compound, system, method, remark, result
amorphous indium-zinc oxide (2:1 In:Zn), "In atom (neighbours O at 2.04, 2.18, 2.24 and 2.30 Å; H at 1.81 Å; nearest metal In at 3.31 Å; 1.81 Å from the defect) at an O vacancy holding one H (charge +1; as H on metal; the missing O was bonded to 3 In; nearest metals In at 1.8 Å, In at 2.1 Å, In at 3.5 Å, In at 3.6 Å and In at 3.6 Å)", LAK ΔSCF on r²SCAN geometries, "not checked against measurements; a learned potential made the glass; includes a lasting rearrangement of the glass; without the cell's charged background, about 0.2 eV higher per unit of positive charge", core-level In 3d binding-energy shift (relative to its element's mean in the defect-free film) -0.06 eV
amorphous InGaZnO4 generated with a cooling rate of 3 K/ps, "In atom (neighbours O at 2.17, 2.17, 2.19, 2.24, 2.28 and 2.31 Å; nearest metal Ga at 3.14 Å; 3.12 Å from the defect) at interstitial H (charge +1; as a hydroxyl; nearest metals Ga at 2.3 Å, In at 2.5 Å, In at 2.8 Å, In at 3.1 Å and Zn at 3.2 Å)", LAK ΔSCF on r²SCAN geometries, "not checked against measurements; a learned potential made the glass; without the cell's charged background, about 0.2 eV higher per unit of positive charge", core-level In 3d binding-energy shift (relative to its element's mean in the defect-free film) 0.29 eV
amorphous indium-zinc oxide (1:1 In:Zn), "In atom (neighbours O at 2.05, 2.07, 2.09 and 2.10 Å; nearest metal Zn at 3.12 Å; 2.29 Å from the defect) at an O vacancy (charge +2; the missing O was bonded to 2 In and 2 Zn; nearest metals Zn at 2.1 Å, In at 2.3 Å, In at 2.5 Å, Zn at 3.0 Å and Zn at 3.1 Å)", HSE06 ΔSCF on r²SCAN geometries, "not checked against measurements; a learned potential made the glass; without the cell's charged background, about 0.2 eV higher per unit of positive charge", core-level In 3d binding-energy shift (relative to its element's mean in the defect-free film) 0.42 eV
a-SiO2 on a-InGaZnO4 (model 2), In atom (bonded to 1 N at 2.12 Å and 5 O at 2.13 to 2.31 Å; bonded to the added N; 1.8 Å into the amorphous InGaZnO4 from the interface) at N on O's site with added H (charge 0; 0.6 Å into the amorphous InGaZnO4 from the interface) in a stack, PBEsol ΔSCF on HSE06 geometries, atoms' shifts narrowly missed their lab check; one small model of the interface, core-level In 3d binding-energy shift (relative to the mean line inside the amorphous InGaZnO4 without the defect) -0.02 eV; initial-state part of the In 3d shift (relative to the mean line inside the amorphous InGaZnO4 without the defect) -0.11 eV; final-state (screening) part of the In 3d shift (relative to the mean line inside the amorphous InGaZnO4 without the defect) 0.09 eV
amorphous In-Ga-Zn oxide (In:Ga:Zn = 4:2:3), metal with a share of the trapped electrons at an O vacancy holding one H (charge -1; with two electrons trapped on metals), r²SCAN ΔSCF, "not checked against measurements; a learned potential made the glass; without the cell's charged background, about 0.2 eV higher per unit of positive charge; most sites may ionize in a larger cell; some sites include a lasting rearrangement of the glass; most sites are probably less stable than at charge +1", "core-level In 3d binding-energy shift (relative to its element's mean in the defect-free film, mean over 18 sites where that is In) -0.40 eV; core-level In 3d binding-energy shift (relative to its element's mean in the defect-free film, lowest of 18 sites where that is In) -0.99 eV; core-level In 3d binding-energy shift (relative to its element's mean in the defect-free film, highest of 18 sites where that is In) 0.17 eV; core-level In 3d binding-energy shift (relative to its element's mean in the defect-free film, mean over the 6 sites where it's bonded to 3 O) -0.49 eV; core-level In 3d binding-energy shift (relative to its element's mean in the defect-free film, mean over the 3 sites where it's bonded to 3 O and 1 H) -0.14 eV; core-level In 3d binding-energy shift (relative to its element's mean in the defect-free film, mean over the 7 sites where it's bonded to 4 O) -0.36 eV"
amorphous indium-gallium oxide (1:1 In:Ga), "In atom (neighbours O at 2.00, 2.05 and 2.14 Å; H at 1.71 Å; nearest metal In at 3.19 Å; 1.71 Å from the defect) at interstitial H (charge -1; as H on metal; nearest metals In at 1.7 Å, In at 2.0 Å, Ga at 3.2 Å, Ga at 3.5 Å and In at 3.5 Å)", r²SCAN ΔSCF, "not checked against measurements; a learned potential made the glass; usually not the lowest form at this charge; includes a lasting rearrangement of the glass; without the cell's charged background, about 0.2 eV higher per unit of positive charge", core-level In 3d binding-energy shift (relative to its element's mean in the defect-free film) -0.02 eV
a-In–Ga–Zn–O with cation ratio In:Ga:Zn = 4:1:1, "In atom (with a share of the trapped electrons; neighbours O at 2.12, 2.14, 2.20 and 2.63 Å; nearest metal In at 2.69 Å; 2.9 Å from the defect) at interstitial H (charge -1; as a hydroxyl; nearest metals In at 2.4 Å, In at 2.4 Å, In at 2.5 Å, In at 2.9 Å and Ga at 3.0 Å)", LAK ΔSCF on r²SCAN geometries, "not checked against measurements; a learned potential made the glass; metals trap two of the electrons, and in HSE06 such forms are almost never as stable as charge +1; includes a lasting rearrangement of the glass; without the cell's charged background, about 0.2 eV higher per unit of positive charge", core-level In 3d binding-energy shift (relative to its element's mean in the defect-free film) 0.18 eV
a-Al2O3 on a-In3GaZn2O8, In atom (bonded to 3 O at 2.11 to 2.21 Å and 1 Ga at 2.71 Å; 1.6 Å from the defect's centre; 1.0 Å into the amorphous In3GaZn2O8 from the interface) at an O vacancy (charge 0; 0.1 Å into the amorphous In3GaZn2O8 from the interface) in a stack, r²SCAN ΔSCF on HSE06 geometries, atoms' shifts narrowly missed their lab check; one small model of the interface; not converged with the cell's size, core-level In 3d binding-energy shift (relative to the same atom without the defect) -0.09 eV
a-In–Ga–Zn–O with cation ratio In:Ga:Zn = 1:3:2, "In atom (neighbours O at 2.11, 2.14, 2.14, 2.16 and 2.35 Å; nearest metal Ga at 2.97 Å; 2.27 Å from the defect) at an O vacancy (charge +2; the missing O was bonded to 1 In, 1 Ga and 1 Zn; nearest metals Zn at 1.7 Å, Ga at 2.0 Å, In at 2.3 Å, Ga at 2.6 Å and Ga at 2.8 Å)", r²SCAN ΔSCF, "not checked against measurements; a learned potential made the glass; without the cell's charged background, about 0.2 eV higher per unit of positive charge", core-level In 3d binding-energy shift (relative to its element's mean in the defect-free film) 0.81 eV
a-Al2O3 on a-InGaZnO4, In atom (bonded to 4 O at 2.07 to 2.29 Å and 1 N at 2.14 Å; bonded to the added N; 1.1 Å into the amorphous InGaZnO4 from the interface) at an O vacancy with added N (charge -1; 2.5 Å into the amorphous InGaZnO4 from the interface) in a stack, HSE06 ΔSCF, atoms' shifts narrowly missed their lab check; one small model of the interface; includes a wider rearrangement of the stack, core-level In 3d binding-energy shift (relative to the mean line inside the amorphous InGaZnO4 without the defect) -0.06 eV
a-In–Ga–Zn–O with cation ratio In:Ga:Zn = 3:1:1, "In atom (with a share of the trapped electrons; neighbours O at 2.21, 2.27, 2.40 and 2.50 Å; nearest metal Zn at 2.63 Å; 2.54 Å from the defect) at interstitial H (charge -1; as a hydroxyl; nearest metals In at 2.5 Å, Zn at 2.7 Å, In at 2.7 Å, In at 2.8 Å and Zn at 3.1 Å)", LAK ΔSCF on r²SCAN geometries, "not checked against measurements; a learned potential made the glass; it may ionize in a larger cell; metals trap two of the electrons, and in HSE06 such forms are almost never as stable as charge +1; without the cell's charged background, about 0.2 eV higher per unit of positive charge", core-level In 3d binding-energy shift (relative to its element's mean in the defect-free film) -0.44 eV
a-In–Ga–Zn–O with cation ratio In:Ga:Zn = 1:2:1, "In atom (with a share of the trapped electrons; neighbours O at 2.07, 2.15, 2.41 and 2.58 Å; nearest metal Ga at 2.64 Å; 1.35 Å from the defect) at an O vacancy (charge 0; the missing O was bonded to 3 In and 1 Ga; nearest metals In at 1.3 Å, Ga at 2.0 Å, In at 2.4 Å, In at 2.5 Å and Zn at 3.1 Å)", HSE06 ΔSCF on r²SCAN geometries, not checked against measurements; a learned potential made the glass, core-level In 3d binding-energy shift (relative to its element's mean in the defect-free film) 0.12 eV
amorphous In-Ga-Zn oxide (In:Ga:Zn = 5:1:3), "In atom (with a share of the trapped electrons; neighbours O at 2.21, 2.21, 2.22, 2.22 and 2.27 Å; nearest metal In at 2.84 Å; 2.5 Å from the defect) at an O vacancy holding one H (charge -1; as H on metal; the missing O was bonded to 3 In and 1 Zn; nearest metals In at 1.9 Å, Zn at 2.3 Å, In at 2.3 Å, In at 2.5 Å and In at 3.7 Å)", HSE06 ΔSCF on r²SCAN geometries, "not checked against measurements; a learned potential made the glass; it may ionize in a larger cell; metals trap two of the electrons, and in HSE06 such forms are almost never as stable as charge +1; without the cell's charged background, about 0.2 eV higher per unit of positive charge", core-level In 3d binding-energy shift (relative to its element's mean in the defect-free film) -0.53 eV
amorphous In-Ga-Zn oxide (In:Ga:Zn = 10:1:1), "In atom (with a share of the trapped electrons; neighbours O at 2.11, 2.11, 2.14 and 2.33 Å; nearest metal In at 3.01 Å; 2.08 Å from the defect) at an O vacancy (charge 0; the missing O was bonded to 4 In; nearest metals In at 1.9 Å, In at 2.1 Å, In at 2.3 Å, In at 2.3 Å and In at 3.4 Å)", HSE06 ΔSCF on r²SCAN geometries, not checked against measurements; a learned potential made the glass, core-level In 3d binding-energy shift (relative to its element's mean in the defect-free film) -0.20 eV
amorphous-phase In2O3, "In atom (neighbours O at 2.14, 2.15, 2.17, 2.20 and 2.20 Å; nearest metal In at 3.12 Å; 2.14 Å from the defect) at an O vacancy (charge +2; the missing O was bonded to 3 In; nearest metals In at 2.1 Å, In at 2.5 Å, In at 3.3 Å, In at 3.4 Å and In at 3.5 Å)", LAK ΔSCF on r²SCAN geometries, "not checked against measurements; a learned potential made the glass; includes a lasting rearrangement of the glass; without the cell's charged background, about 0.2 eV higher per unit of positive charge", core-level In 3d binding-energy shift (relative to its element's mean in the defect-free film) 0.71 eV
amorphous indium-gallium oxide (3:1 In:Ga), "In atom (neighbours O at 2.11, 2.14, 2.14, 2.23 and 2.25 Å; nearest metal In at 2.96 Å; 3.76 Å from the defect) at an O vacancy (charge +2; the missing O was bonded to 4 In and 1 Ga; nearest metals Ga at 2.2 Å, In at 2.2 Å, In at 2.4 Å, In at 2.5 Å and In at 2.6 Å)", r²SCAN ΔSCF, "not checked against measurements; a learned potential made the glass; includes a lasting rearrangement of the glass; without the cell's charged background, about 0.2 eV higher per unit of positive charge", core-level In 3d binding-energy shift (relative to its element's mean in the defect-free film) 0.44 eV
a-In–Ga–Zn–O with cation ratio In:Ga:Zn = 3:1:2, "In atom (with a share of the trapped electrons; neighbours O at 2.15, 2.20, 2.24, 2.25 and 2.27 Å; nearest metal In at 3.13 Å; 1.78 Å from the defect) at an O vacancy (charge 0; the missing O was bonded to 3 In; nearest metals In at 1.8 Å, In at 1.8 Å, In at 2.1 Å, Ga at 3.6 Å and Zn at 3.7 Å)", r²SCAN ΔSCF, not checked against measurements; a learned potential made the glass, core-level In 3d binding-energy shift (relative to its element's mean in the defect-free film) -0.08 eV
a-In–Ga–Zn–O with cation ratio In:Ga:Zn = 1:4:1, "In atom (with a share of the trapped electrons; neighbours O at 2.03, 2.21, 2.52 and 2.55 Å; nearest metal Ga at 2.59 Å; 2.82 Å from the defect) at an O vacancy holding one H (charge -1; as H on metal; the missing O was bonded to 3 Ga; nearest metals Ga at 1.8 Å, Ga at 2.0 Å, Ga at 2.3 Å, In at 2.8 Å and Ga at 2.9 Å)", HSE06 ΔSCF on r²SCAN geometries, "not checked against measurements; a learned potential made the glass; metals trap two of the electrons, and in HSE06 such forms are almost never as stable as charge +1; includes a lasting rearrangement of the glass; without the cell's charged background, about 0.2 eV higher per unit of positive charge", core-level In 3d binding-energy shift (relative to its element's mean in the defect-free film) 0.08 eV
a-In–Ga–Zn–O with cation ratio In:Ga:Zn = 1:3:6, "In atom (neighbours O at 2.01, 2.12, 2.17, 2.40 and 2.51 Å; nearest metal Zn at 3.13 Å; 2.28 Å from the defect) at an O vacancy (charge +2; the missing O was bonded to 1 In and 2 Zn; nearest metals In at 2.3 Å, Zn at 2.6 Å, Zn at 2.9 Å, Zn at 2.9 Å and Zn at 3.1 Å)", LAK ΔSCF on r²SCAN geometries, "not checked against measurements; a learned potential made the glass; without the cell's charged background, about 0.2 eV higher per unit of positive charge", core-level In 3d binding-energy shift (relative to its element's mean in the defect-free film) 0.69 eV